DFT results

## Zn2GaNO2 (space group Cmc21)
DFT-PBEsol results
remark: without LO-TO splitting
highest-frequency Γ mode without LO–TO splitting: 702 1/cm

## trigonal LiSrZnF$_6$ (space group P312, #149)
PET-MAD-S 1.6 (machine-learned potential) results
remark: without LO-TO splitting
highest-frequency Γ mode without LO–TO splitting: 466 1/cm

## NbFeNiGa (space group I-4m2)
PET-OMat-S (machine-learned potential) results
remark: without LO-TO splitting
highest-frequency Γ mode without LO–TO splitting: 254 1/cm

## rhombohedral Sc$_4$RhPt$_2$Zn (space group R$\bar{3}$m, #166)
DFT-PBEsol results
remark: without LO-TO splitting
highest-frequency Γ mode without LO–TO splitting: 258 1/cm

## tetragonal VHfTaC$_3$ (space group I4mm, #107)
DFT-PBEsol results
remark: without LO-TO splitting
highest-frequency Γ mode without LO–TO splitting: 762 1/cm

## tetragonal Pt$_5$PdCu$_4$ (space group P4/mmm, #123)
DFT-PBEsol results
remark: without LO-TO splitting
highest-frequency Γ mode without LO–TO splitting: 240 1/cm

## tetragonal NiAl$_5$ (space group P4/mmm, #123)
EAM (force field) results
remark: without LO-TO splitting
highest-frequency Γ mode without LO–TO splitting: 318 1/cm

## orthorhombic MgHgTe$_2$ (space group Pmn2$_1$, #31)
PET-MAD-S 1.6 (machine-learned potential) results
remark: without LO-TO splitting
highest-frequency Γ mode without LO–TO splitting: 265 1/cm

## Sc2FeAg (space group P4/mmm)
DFT (LDA) results
remark: without LO-TO splitting
highest-frequency Γ mode without LO–TO splitting: 297 1/cm

## rhombohedral Hf$_2$ZnC (space group R$\bar{3}$m, #166)
PET-MAD-S 1.6 (machine-learned potential) results
remark: without LO-TO splitting
highest-frequency Γ mode without LO–TO splitting: 588 1/cm

## tetragonal HgZn$_2$Te$_3$ (space group I$\bar{4}$m2, #119)
Stillinger-Weber (force field) results
remark: without LO-TO splitting
highest-frequency Γ mode without LO–TO splitting: 270 1/cm

## tetragonal CuIn$_2$PSe$_2$ (space group I$\bar{4}$m2, #119)
SevenNet-0 (machine-learned potential) results
remark: without LO-TO splitting
highest-frequency Γ mode without LO–TO splitting: 285 1/cm

## tetragonal Ag$_2$CuSbTe$_4$ (space group I$\bar{4}$2m, #121)
SevenNet-l3i5 (machine-learned potential) results
remark: without LO-TO splitting
highest-frequency Γ mode without LO–TO splitting: 166 1/cm

## rhombohedral Ta$_6$Ru$_7$ (space group R$\bar{3}$m, #166)
PET-MAD-S 1.6 (machine-learned potential) results
remark: without LO-TO splitting
highest-frequency Γ mode without LO–TO splitting: 327 1/cm

## trigonal CsCaSbCl$_6$ (space group P312, #149)
DFT-PBEsol results
remark: without LO-TO splitting
highest-frequency Γ mode without LO–TO splitting: 257 1/cm

## cubic Y$_2$RuCo (space group Fm$\bar{3}$m, #225)
DFT-r2SCAN results
remark: without LO-TO splitting
highest-frequency Γ mode without LO–TO splitting: 189 1/cm